First-principles data

MoHfN$_{2}$ in Pmmn was studied in PBE+rVV10L, where its calculated band gap equals 0.00 eV.
Zn$_{3}$Se$_{2}$Te in P-3m1 was studied in HSEsol, where its calculated band gap equals 0.00 eV.